Simulation summary

Compound; Space group; System; Theory; Remark; Result
Mg3CdTe4; P-43m; Mo on Cd's site, an ordered alloy; DD-RSH-CAM; "spin-orbit coupling matters here, and is left out; less sure for a partly filled d or f shell"; "double donor level (+/2+) above Ev 0.54 eV; double donor level (+/2+) below Ec 2.82 eV; donor level (0/+) above Ev 1.28 eV; donor level (0/+) below Ec 2.08 eV; acceptor level (-/0) above Ev 2.38 eV; acceptor level (-/0) below Ec 0.97 eV"
molybdenum mononitride; #62; bound S–vacancy pair, with the vacancy on the Mo site,, S at Mo vacancy, 5 Mo and 4 N neighbours, host N displaced off lattice sites, vacancy formation included, S2 gas and elemental Mo references; r²SCAN; "not checked against measurements; the defect's cell may have distorted, which slightly raises its energy"; "solution energy E_sol excluding zero-point energy 2.99 eV; solution energy E_sol including zero-point energy 3.04 eV"
a-InGaZnO (In:Ga:Zn = 2:1:2); -; "Ga atom (bonded to 3 O and 1 H; to 4 O without the defect; 1.54 Å from the defect) at an O vacancy holding one H (charge -1; as H on metal; the missing O was bonded to 1 In, 1 Ga and 1 Zn; nearest metals Ga at 1.5 Å, Zn at 1.9 Å, In at 2.0 Å, Zn at 3.4 Å and Zn at 3.7 Å)"; r²SCAN; "not checked against measurements; a learned potential made the glass; it may ionize in a larger cell; metals trap two of the electrons, and in HSE06 such forms are almost never as stable as charge +1; without the cell's charged background, about 0.2 eV higher per unit of positive charge; with the core hole its sign may differ"; "ΔEB(Ga 1s, initial state) with respect to the pristine-film Ga average 0.17 eV; Ga 1s binding energy shift without final-state effects, relative to the same atom in the absence of the defect 0.26 eV"
[Sn(C6H4O2)2]²⁻ dianion in the aqueous phase; -; "distorted seesaw, singlet, ligand bound by 4 phenolic O; ligand, in any protonation state: catecholate"; B3LYP-D4/C-PCM with no outer waters; -; "shortest bond length from Sn to the ligand's phenolic O 2.180 Å; longest bond length from Sn to the ligand's phenolic O 2.305 Å"
NH3* → NH2* + H* on Mo(110) already carrying 6.2 × 10¹⁴ I adatoms/cm²; -; A = 1.12 nm²; rev-vdW-DF2; -; "N-H bond length in the transition state (breaking bond) 1.36 Å; transition-state imaginary-mode wavenumber with immobile slab atoms, sign dropped 1367 1/cm; Bader charge on the adsorbate in the transition state (net) -0.34 e; ZPE correction to Ea,fwd -0.18 eV"
a-InZnO (In:Zn = 2:1); -; "Zn atom (neighbours O at 1.97, 2.00 and 2.03 Å; H at 1.62 Å; nearest metal Zn at 2.70 Å; 1.62 Å from the defect) at an O vacancy holding one H (charge -1; as H on metal; the missing O was bonded to 2 In and 2 Zn; nearest metals Zn at 2.1 Å, Zn at 2.2 Å, In at 2.5 Å, In at 2.5 Å and In at 3.2 Å)"; r2SCAN ΔSCF; "not checked against measurements; a learned potential made the glass; the structure isn't a minimum in HSE06; it may ionize in a larger cell; metals trap two of the electrons, and in HSE06 such forms are almost never as stable as charge +1; includes a lasting rearrangement of the glass; without the cell's charged background, about 0.2 eV higher per unit of positive charge"; Zn 2p core-level shift (CLS) from the mean Zn binding energy in the pristine film 0.40 eV
O2 on the 0.25 ML fcc-O (2×2) precovered Pt(111) surface; -; non-dissociative adsorption, θ = 0.94 nm⁻²; rev-vdW-DF2; not checked against measurements; adsorption energy, defined as E(adsorbate/surface) − E(surface) − E(free adsorbate) -0.42 eV
organosilicate glass (SiCOH) with CH3/Si = 1 (Si22C22O33H66 model); -; reaction Si-O + CH3OH → Si-OCH3 + H-O of one molecule with one Si-O bond, mean value for 3 representative bonds; r2SCAN+rVV10; "barely checked against measurements; the glass is a bond-switching model; probably about 0.2 eV too low, to judge by coupled cluster on molecules"; "reaction barrier measured from the free molecule and the empty glass 1.44 eV; ETS − E(lowest state of the molecule beside the bond) 1.92 eV"
niobium adatom on iridium (111); -; -; RPBE; the same calculation in r2SCAN+rVV10 missed its lab check on barriers; lowest hopping diffusion barrier 0.485 eV
bare (110) face of AlAs; -; reaction GaCl(g) → GaCl* (adsorption of a growth species), simulation cell of area 1.36 nm²; r2SCAN+rVV10; its k-points omit Γ, so the gap may be too wide; "highest occupied level of the slab before adsorption, relative to vacuum -5.81 eV; LUS of the slab before adsorption vs. E_vac -3.96 eV; highest occupied level of the slab with the molecule adsorbed, relative to vacuum -5.65 eV; lowest unoccupied level of the slab with the molecule adsorbed, relative to vacuum -3.82 eV"
a-InGaZnO (In:Ga:Zn = 4:1:1); -; O atom (bonded to 1 In, 1 Ga and 1 Zn at 1.85 to 2.17 Å), defect-free, melt-quenched sample 6; LAK on r2SCAN geometries; "such values missed their lab check; a learned potential made the glass"; oxygen-17 quadrupolar coupling C_Q 2.33 MHz
Pmn21-HfO2 (polar orthorhombic) as a freestanding (010) slab 6 cation layers thick; -; indexed with a = 3.4 Å, b = 5.1 Å, c = 3.8 Å, coverage of 1 H2O per 26 Å² on each surface; r2SCAN+rVV10; not checked against measurements; "mean Bader charge of the cations in cation layer 1, counted inward from the surface and averaged over the two faces 2.65 e; mean Bader charge of the cations in cation layer 2, counted inward from the surface and averaged over the two faces 2.66 e; mean Bader charge of the cations in cation layer 3, counted inward from the surface and averaged over the two faces 2.66 e"